DFT results

DFT-PBEsol run on barium lead titanium oxide BaPbTi3O8 [Cm, No. 8] finished: ε(0) = 54
DFT-r2SCAN run on Cs3PS3 [R3m, No. 160], +1.5% uniaxial strain parallel to [1-100] finished: ε(0) = 9
DFT-PBEsol run on antifluorite Li2Te, -1% (001) biaxial strain finished: ε(0) = 8
DFT-r2SCAN run on barium zinc hydride Ba2ZnH6 [P-3m1, No. 164] finished: ε(0) = 16
DFT-r2SCAN run on Be2STe [I-42d, No. 122], +2.4% (001) biaxial strain finished: ε(0) = 8
DFT-r2SCAN run on MgBa2S2Br2 [I4/mmm, No. 139] finished: ε(0) = 13
DFT-PBEsol run on CaNa2GeCl6 [R3, No. 146], (0001) in-plane biaxial strain of -2.25%, no out-of-plane cell relaxation finished: ε(0) = 10
DFT-PBEsol run on indium scandium nitride In2Sc3N5 [R3m, No. 160], in the unit cell of Ga2Sc3N5 finished: ε(0) = 11
DFT-r2SCAN run on Tl2K2SeS3 [Fmm2, No. 42] finished: ε(0) = 11
r2SCAN+D3(BJ)-ATM run on K2Fr2OI2 [I4/mmm, No. 139] finished: ε(0) = 7
DFT-PBEsol run on SrCaMg4P2As2 [Cm] finished: ε(0) = 15
DFT-PBEsol run on calcium beryllium nitride Ca2BeN2 [I4/mmm, No. 139], in the unit cell of Sr2BeN2 (remark: doubtful) finished: ε(0) = 42